First-principles data

formula & symmetry & theory & hydrostatic pressure coefficient of the energy gap [meV/GPa] & calculated change in band gap per unit volumetric strain [eV] & calculated direct band gap deformation potential ∂Eg,dir/∂ln V [eV] & bulk modulus −V(∂P/∂V) [GPa] \\
\hline
rhombohedral Ba4Nb2TeO12 & R3m, No. 160 & r²SCAN & 20.9 & -2.24 & -2.48 & 108 \\
monoclinic Rb2MoO2S2 & C2/c, No. 15 & r2SCAN+rVV10 & -116 & 2.15 & 1.07 & 18.6 \\